Compound; Symmetry; Theory; Remark; Net moment [μB/atom]
Li3Ni5O8; R-3m; r2SCAN+U; the magnetic order is undecided; 0.19